* 4H-SiC, lanthanum dopant on a silicon site (La(Si)), 4H polytype, quasi-cubic (k) Si site, neutral, 1 unpaired electron: r2SCAN meta-GGA shortest La–C interatomic distance 2.30 Å, bond-stretching force constant k between La and its nearest C neighbor 8.1 eV/Å², distance from La to each of its 2nd to 4th closest C neighbours 2.31 Å, radial force constant k_r between La and each of the 2nd to 4th closest neighbouring C atoms 9.5 eV/Å²